Within HSE06, Ag4MnGe2S7 (Cc) is found to have a calculated Eg of 2.16 eV.
KLi2LaSb2 (P-3m1) was studied in r²SCAN+rVV10, where its conduction-band effective mass parallel to the ab plane equals 0.62 m₀ and its electron effective mass me* along the c direction equals 1.4 m₀.
HoPtAl (Pnma) was studied in r²SCAN, where its plasma frequency ωp equals 3.64 eV, its RMS Fermi velocity equals 4.78 ×10⁵ m/s, its λ × ρ0 equals 19.6 ×10⁻¹⁶ Ω m², its plasma frequency along the direction where it is lowest equals 2.88 eV, its largest principal plasma frequency equals 3.97 eV and its ρ0λ along the best axis equals 16.7 ×10⁻¹⁶ Ω m².
Fe2RhPt (P4/mmm) was studied in r²SCAN, where its d ln μ/d ln V of the magnetic moment μ equals 0.47 and its modulus of hydrostatic compression equals 214 GPa.
Fr2HfTe3O12 (R-3m) was studied in r²SCAN, where its Te–O nearest-neighbor distance equals 1.87 angstrom, its Hf–O nearest-neighbor distance equals 2.06 angstrom and its Fr–O nearest-neighbor distance equals 3.19 angstrom.
Within r²SCAN+rVV10, monoclinic ZnPSeS2 (C2/m, monoclinic) is found to have a hole effective mass along a of 0.48 m₀, a m*h,b of 0.51 m₀ and a hole effective mass perpendicular to the ab plane of 8.3 m₀.
tetragonal NbOCl3 (P4_2/mnm, tetragonal) was studied in HSE06, where its calculated direct band gap equals 3.65 eV and its calculated band gap including spin-orbit coupling equals 3.53 eV.
Within r²SCAN, orthorhombic iron boride (Fe3B) (Cmcm, orthorhombic) is found to have a mean atoms-in-molecules (AIM) basin volume for Fe of 10.4 Å³ and a mean atoms-in-molecules (AIM) basin volume for B of 8.6 Å³.
monoclinic ordered Na0.5Li0.5Te0.5S1.5 (P2_1/m, monoclinic) was studied in r²SCAN, where its average electron effective mass equals 0.34 m₀.
Within r²SCAN, LaCu2SnN (Cmcm) is found to have a plasma frequency ωp of 4.21 eV, an RMS Fermi velocity of 6.81 ×10⁵ m/s, a λ × ρ0 of 20.4 ×10⁻¹⁶ Ω m², a plasma frequency along the direction where it is lowest of 2.39 eV, a largest principal plasma frequency of 5.06 eV and a ρ0λ along the best axis of 14.9 ×10⁻¹⁶ Ω m².
orthorhombic lithium manganese tin sulfide (LiMnSnS4) (Imma, orthorhombic) was studied in r²SCAN, where its Mn 3d orbital occupancy per atom equals 5.2, its centre of gravity of the occupied Mn 3d states with respect to the top of the valence band equals -3.31 eV, its Sn 5s orbital occupancy per atom equals 1.2, its centre of gravity of the occupied Sn 5s states with respect to the top of the valence band equals -8.42 eV, its Sn 5p orbital occupancy per atom equals 2.0 and its S 3p orbital occupancy per atom equals 4.8.
Within r²SCAN+rVV10, rhombohedral scandium bromide (ScBr3) (R-3, rhombohedral) is found to have a Sc 3d orbital occupancy per atom of 1.5, a Br 4p orbital occupancy per atom of 5.4 and a centre of gravity of the occupied Br 4p states with respect to the top of the valence band of -1.53 eV.
Within r²SCAN+rVV10, monoclinic manganese ruthenium antimonide (MnRuSb6) (C2/m, monoclinic) is found to have a Mn 3d orbital occupancy per atom of 5.6, a normalized first moment of the occupied Mn 3d projected density of states about EF of -3.26 eV, a Ru 4d orbital occupancy per atom of 7.6, a normalized first moment of the occupied Ru 4d projected density of states about EF of -2.28 eV, a Sb 5s orbital occupancy per atom of 1.7 and a normalized first moment of the occupied Sb 5s projected density of states about EF of -9.42 eV.
orthorhombic BiNpCl2F6 (Pmmn, orthorhombic) was studied in r²SCAN+rVV10, where its Np–F nearest-neighbor distance equals 2.03 angstrom, its Bi–F nearest-neighbor distance equals 2.30 angstrom and its Bi–Cl nearest-neighbor distance equals 2.48 angstrom.
Within r²SCAN, monoclinic Y(SeO3)F (P2_1/m, monoclinic) is found to have a heat of formation of -2.58 eV atom⁻¹.
triclinic sodium indium vanadium chloride (Na2InVCl6) (P1, triclinic) was studied in r²SCAN+U+rVV10, where its electron m* at 13° relative to [101] equals 2.5 m₀, its electron m* at 25° relative to [1−1−1] equals 8.2 m₀ and its electron m* at 14° relative to [11−1] equals 21 m₀.
Within HSE06, orthorhombic SnReO4Cl (Pmn2_1, orthorhombic) is found to have a calculated direct band gap of 3.61 eV, a calculated band gap including spin-orbit coupling of 3.55 eV and a calculated smallest direct gap including spin–orbit coupling (SOC) of 3.55 eV.
Within r²SCAN shifted to the HSE06 gap, RbIn(PO4)(OH) (P43212) is found to have a direct absorption edge (α = 1 μm⁻¹) of 6.21 eV, a calculated excess of the optical onset over the energy gap of 0.79 eV, a direct absorption edge (α = 10 μm⁻¹) of 6.97 eV, an α_direct at λ = 589 nm of 0.00 per μm and a photovoltaic efficiency limit of a 0.5 μm film from direct optical transitions of 0.0 %.
monoclinic strontium lanthanum copper oxide (SrLa3Cu4O10) (Pm, monoclinic) was studied in r²SCAN, where its DOS(EF) equals 0.097 per eV per atom.
tetragonal intermetallic Ni3Pt4Sn (I4/mmm, tetragonal) was studied in r²SCAN, where its volume magnetization μ0M equals 0.34 T and its spin polarization at EF equals -56 %.
Within r²SCAN, triclinic V4O5(AsO4)2 (P1, triclinic) is found to have a TCW of 198 K.
trigonal thallium calcium scandium bromide (TlCaScBr6) (P-31c, trigonal) was studied in r²SCAN+rVV10, where its n-type DOS effective mass equals 4.6 m₀, its conduction-band effective DOS at 300 K equals 2.5e+20 cm^-3, its ΔE to next CB equals 0.00 eV, its effective hole mass equals 0.76 m₀, its hole density-of-states effective mass equals 0.73 m₀ and its valence-band effective DOS at 300 K equals 1.6e+19 cm^-3.
Within r²SCAN, triclinic strontium zirconium oxide (Sr4Zr4O11) (P1, triclinic) is found to have an n-type DOS effective mass of 1.8 m₀, a conduction-band effective DOS at 300 K of 6.2e+19 cm^-3, a ΔE to next CB of 0.07 eV, an effective hole mass of 1.0 m₀, a hole density-of-states effective mass of 3.3 m₀ and a valence-band effective DOS at 300 K of 1.5e+20 cm^-3.
Within r²SCAN, tetragonal intermetallic Ag15Al4Sn (P4/mmm, tetragonal) is found to have an Ag 4d orbital occupancy per atom of 9.8, a normalized first moment of the occupied Ag 4d projected density of states about EF of -5.23 eV, an Al 3p orbital occupancy per atom of 2.6, a normalized first moment of the occupied Al 3p projected density of states about EF of -3.49 eV, a Sn 5s orbital occupancy per atom of 1.7 and a normalized first moment of the occupied Sn 5s projected density of states about EF of -7.41 eV.